HSE06 hybrid DFT predicts that the vacancy-S pair (v_C–S_C) in 4H-SiC (P6₃mc, no. 186) (4H polytype, charge +1, spin 1/2, on the hexagonal site of C and the quasi-cubic site of C, about Cs symmetry, nucleus: C with 4 Si at 1.87 to 1.90 Å, 1.88 Å from the atom with the most spin, mean of 2 alike) has a ¹³C hyperfine tensor eigenvalue with the smallest absolute value of 17.0 MHz, an intermediate-magnitude principal value of the ¹³C hyperfine tensor of 17.3 MHz, a principal ¹³C hyperfine coupling constant of largest magnitude of 39.2 MHz and a core-polarization contribution to the ¹³C isotropic hyperfine coupling constant of -7.74 MHz.